Calculated properties

With optB88-vdW, we obtain for a Zn$_{\mathrm{Tl}}$ center in TlSbO$_{2}$ (P4mm) (doped with 12.5% zinc, biaxially strained by -2.25% in the ordered crystal's own (001) plane) a net spin moment of the cell of 1 μB and a largest spin moment on one atom of 0.314 μB.
With r2SCAN+D3(BJ), we obtain for a Te$_{\mathrm{I}}$ center (next to 2 Cd) in ordered Cd$_{0.5}$Hg$_{0.5}$I$_{2}$ (P-4m2) (25% Te-doped) (remark: doubtful) a net spin moment of the cell of 0.333 μB and a largest spin moment on one atom of 0.185 μB.
With vdW-DF2, we obtain for a Sb$_{\mathrm{Hf}}$ center in ordered Hf$_{0.5}$Ti$_{0.5}$S$_{2}$ (P-3m1) (11.1% Sb-doped) (remark: doubtful: the moment doesn't fit the electron count, so bands are partly filled on this k-mesh) a net spin moment of the cell of 0.535 μB and a largest spin moment on one atom of 0.061 μB.
Calculations on N substituting for O (5-fold site) in CaMnO3 (Pnma) (8.33% N) with PBEsol+U (remark: not the ground state; doubtful) yield a net spin moment of the cell of 11 μB and a largest spin moment on one atom of 2.607 μB.